Simulation summary

Crystal & Space group & Case & Theory & Remark & Result \\
\hline
Al3 Ca3 Nb1 O14 Si2 & P321 & V$_\text{Nb}$ defect, optimal growth conditions for forming the defect & r²SCAN with HSE06 band edges & - & formation energy E$_f$ of the defect with charge -3 for a Fermi level at the top of the valence band 14.65 eV; formation energy E$_f$ of the defect with charge -4 for a Fermi level at the top of the valence band 16.82 eV; formation energy E$_f$ of the defect with charge -5 for a Fermi level at the top of the valence band 20.62 eV \\
bismoclite (BiOCl) & - & vanadium substitutional on bismuth, optimal growth conditions for forming the defect & r²SCAN+rVV10 with HSE06 band edges & - & formation energy E$_f$ of the defect with charge +1 for a Fermi level at the top of the valence band -0.49 eV \\
ordered Hf$_{0.875}$Zr$_{0.125}$O$_2$ & P$\bar{1}$ & O$_\text{i}$ defect, optimal growth conditions for forming the defect & r²SCAN with HSE06 band edges & - & formation energy E$_f$ of the defect with charge +2 for a Fermi level at the top of the valence band 1.17 eV \\
calcite-type InBO3 & R-3c & Si on B's site, in the growth that favours it most & r²SCAN with HSE06 band edges & further charges may be stable & formation energy E$_f$ of the defect with charge +1 for a Fermi level at the top of the valence band -1.10 eV \\
Ge1 O4 Ti1 & P2$_1$/c & Cr$_\text{Ti}$ defect, optimal growth conditions for forming the defect & r²SCAN with HSE06 band edges & - & formation energy E$_f$ of the defect with charge +2 for a Fermi level at the top of the valence band -0.79 eV; formation energy E$_f$ of the defect with charge +1 for a Fermi level at the top of the valence band -0.74 eV; formation energy E$_f$ of the defect with charge 0 for a Fermi level at the top of the valence band 0.18 eV \\
SrBiS2F & P4/nmm & S on F's site, in the growth that favours it most & r²SCAN+rVV10 with HSE06 band edges & By its imaginary polar vibration the perfect crystal would distort at 0 K, and these numbers are for the undistorted form & formation energy E$_f$ of the defect with charge 0 for a Fermi level at the top of the valence band 2.85 eV \\
Nb2 O6 Sr1 & P2$_1$/c & Mn$_\text{Nb}$ defect, Wyckoff 4e, fractional coordinates (0.01, 0.53, 0.14), defect formation energy minimized over allowed chemical potentials & r²SCAN with HSE06 band edges & - & formation energy E$_f$ of the defect with charge +2 for a Fermi level at the top of the valence band -0.25 eV; formation energy E$_f$ of the defect with charge +1 for a Fermi level at the top of the valence band 0.66 eV; formation energy E$_f$ of the defect with charge 0 for a Fermi level at the top of the valence band 1.90 eV; formation energy E$_f$ of the defect with charge -1 for a Fermi level at the top of the valence band 3.31 eV; formation energy E$_f$ of the defect with charge -2 for a Fermi level at the top of the valence band 6.59 eV; formation energy E$_f$ of the defect with charge -3 for a Fermi level at the top of the valence band 10.30 eV \\
Bi1 La1 O4 & C2/c & La$_\text{Bi}$ defect, assuming phase equilibrium with the bulk decomposition products & r²SCAN with HSE06 band edges & - & formation energy E$_f$ of the defect with charge +2 for a Fermi level at the top of the valence band 0.03 eV \\